| Crystal | System | Method | Magnetic moment from the spin density inside the O's atomic spheres at a simulation time of 71.14 fs [μ_B] |
|---|---|---|---|
| fluorinated rutile SnO2(110), with 4.7 terminal F and 4.7 bridging F per nm² | recoil ejection of O from the surface, kick along the outward normal to the O atom, which has 3 O-Sn bonds to the surface and lies 2.02 Å below the highest atom, 1.29 nm² cell at 0 K, one trajectory after a recoil of 9.171 eV | r2SCAN molecular dynamics | 1.57 |